DFT results

formula & space group & system & method & remark & result \\
\hline
Ba2CuIn & Fm-3m & - & DFT-LDA & - & volume per atom 31.7 Å³/atom \\
HgAl2PbCl4 (mercury aluminum lead chloride) & C2/m, monoclinic & keeping the HgIn2PbCl4 lattice & HSE06 hybrid DFT & - & calculated bandgap energy 0.00 eV \\
ordered HgSn0.5Ge0.5As2 & I-42m, tetragonal & - & GGA-PBEsol & without LO-TO splitting & highest Γ-point phonon frequency 248 cm⁻¹ \\
BaSrTa2N2O4 & I4mm & - & r2SCAN meta-GGA & - & harmonic mean of the directional hole effective masses 0.535 m_0; Γ-point frequency of the computational cell's topmost phonon branch 938.0 cm⁻¹ \\